First-principles data

Calculations on TiHfSi₂ [#11] with SevenNet-l3i5 (machine-learned potential) yield a ΔHf of -0.79 eV atom⁻¹.

With r2SCAN+SOC, we obtain for neutral antisite Hg on the S sublattice (HgS) (site 2 of 5) in Zn₃Hg₂S₅ [#1] (30-atom host supercell, chemical potentials taken from the elemental phases) (remark: doubtful: it includes the strain energy of another functional's geometry) a ΔEf of 4.40 eV.

Calculations on valentinite (antimony trioxide) with MACE-MPA-0+D3(BJ) (machine-learned potential) yield a ΔHf of -1.54 eV atom⁻¹. Experimentally, it has a formation enthalpy of -165.4 kcal/mol (I, orthorhombic, 298 K).

With r²SCAN, we obtain for a neutral Ni vacancy (site 1 of 3) in Ti4IrNi3Si4 [Pm] (24-atom cell, from the pure elements) a ΔEf of 2.57 eV.